| formula | symmetry | method | shear modulus [GPa] | Young's modulus [GPa] |
|---|---|---|---|---|
| ordered In2Se2.5S0.5 | Imm2 | r²SCAN | 17 | 47 |
| VFeCo2 | P4/mmm | r²SCAN | 93 | 241 |